DFT results

gas-phase dissociative ionization e⁻ + Hf(NMe2)2(OEt) → Hf(NMe2)(OEt)⁺ + NMe2 + 2 e⁻ by ωB97M-V//ωB97X-D3(BJ) (remark: not checked against measurements) -> 0 K thermochemical limit for the reaction 9.60 eV
gas-phase SiH3⁺ formation via e⁻ + Sn(SiH3)3 → Sn(SiH3)2 + SiH3⁺ + 2e⁻ by B2GP-PLYP-D3(BJ)//ωB97X-D3(BJ) (remark: not checked against measurements) -> 0 K thermochemical limit for the reaction 10.00 eV